1. MgTaO2 (C2/m): DFT (PBEsol) (remark: doubtful: it relaxed to a cell whose proportions differ from the given one's by over 8%) formation energy -2.2 eV/atom
2. W4CuAgGa2 (Pm): hybrid DFT (HSE06) formation energy 0.2 eV/atom